a (110)-oriented B1 rubidium bromide surface (7.4 Å film) was studied in r²SCAN, where its E_vac − E_CBM equals 1.28 eV.

A nanosheet of ordered In0.5Ga0.5S was studied in r²SCAN, where its E_vac − E_CBM equals 4.34 eV.

a (010)-oriented B3AlP2As2 surface (space group Cm) (3.4 Å film) was studied in LDA, where its E_vac − E_CBM equals 4.26 eV.

Within vdW-DF-cx, a (110)-oriented silicon surface (11.5 Å film, hydrogen-capped) is found to have an E_vac − E_CBM of 3.80 eV.